Formula  System  Theory  Remark  Activation barrier relative to the adsorbed state [eV]  ΔE‡ relative to the separated reactants [eV]
OH-terminated a-WO3 (4.1 OH/nm²) as a model for tungsten native oxide  reaction O-H* + MoOCl4 → O-MoOCl3* + HCl, 1.46 nm² surface unit cell  rev-vdW-DF2//r2SCAN+rVV10  r2SCAN+rVV10 missed its lab check on barriers; a lower path may exist; one patch of a glass that a learned potential made; the saddle may be that of another motion  0.73  -0.06